Crystal & Space group & Method & Result \\
\hline
K1 Pb3 Te4(111) surface & Cmmm & r²SCAN+rVV10 & E_surf 0.30 J/m2 \\
Ag2HgSnSeS3 & Cm & HSE06 with spin-orbit coupling where it matters, at 300 K & density of states effective mass of holes calculated with the HSE06 hybrid functional 1.06 m_e \\